First-principles data

wurtzite gallium(III) nitride, Mn-on-Ga substitution neighboring the Ga vacancy, charge -2, spin 3/2, about Cs symmetry, nucleus: Ga with 4 N at 1.94 to 1.95 Å, 3.2 Å from the atom with the most spin, mean of 2 alike, the lower in isotropic coupling's size of 2 such / DFT-HSE06 (remark: may be spin-contaminated) / ⁶⁹Ga nuclear quadrupole coupling eQV_zz/h: -1.77 MHz / EFG asymmetry (Vxx − Vyy)/Vzz: 0.88 / Voronoi atomic spin population ρ: 0.008 electrons / net s-electron spin within the atom's projector augmented-wave sphere: 0.002 electrons / Np↑ − Np↓ in the atom's PAW sphere: 0.004 electrons / integrated d spin density inside the atomic PAW sphere: 0.002 electrons